bare TiN(100) surface, ordered monolayer of the carboxylic acid C13H23F3O2 (R-COOH → RCOO* + ½ H2, R = 12,12,12-trifluorododecyl), 3.2 molecules per nm², 2 per cell by BEEF-vdW on rev-vdW-DF2 geometries (remark: this kind of calculation missed its lab check; such changes were mostly too negative) => ΔΦ 0.99 eV
bare tetragonal SrTiO3(001), TiO2-ended, ordered monolayer of the phosphonic acid C18H39O3P (R-PO(OH)2 → RPO3H* + H*, R = octadecyl, H* on a surface anion), 3.3 molecules per nm², 1 per cell by optB88-vdW on rev-vdW-DF2 geometries (remark: this kind of calculation missed its lab check; such changes were mostly too negative) => coating-induced vacuum level shift without band bending -0.88 eV
bare MgO(100) surface, ordered monolayer of the phosphonic acid C8H19O3P (R-PO(OH)2 → RPO3H* + H*, R = octyl, H* on a surface anion), 4.55 molecules per nm², 2 per cell by r²SCAN+rVV10 on rev-vdW-DF2 geometries (remark: this kind of calculation missed its lab check; such changes were mostly too negative; protons moved, so the layer isn't quite the equation's product; the molecules pull a cation off the surface, and may etch it) => coating-induced vacuum level shift without band bending 0.17 eV
pristine Cu(111), ordered monolayer of the carboxylic acid C8H8O2 (R-COOH → RCOO* + ½ H2, R = benzyl), 3.64 molecules per nm², 1 per cell by optB88-vdW on rev-vdW-DF2 geometries (remark: this kind of calculation missed its lab check; such changes were mostly too negative; noisy by about 0.05 eV) => ΔΦ -0.61 eV